DFT results

According to r2SCAN+rVV10, the reaction O-H* + O-TiI3* → (O)2TiI2* + HI (later ligand exchange; following O-H* + TiI4 → O-TiI3* + HI; the grafted Ti is bonded to one O and one OH of the surface) on amorphous SiO2 surface bearing 4.1 OH groups per nm² (periodic surface cell, 1.45 nm²) (remark: one patch of a glass that a learned potential made) has a R(H-I) in the transition-state geometry, new bond of 2.11 angstrom, a TS bond length of the O–H bond that is cleaved of 1.05 angstrom, a TS bond length of the Ti–I bond that is cleaved of 3.46 angstrom and a lower bound on ν‡ (imaginary mode, absolute value) of 37 1/cm.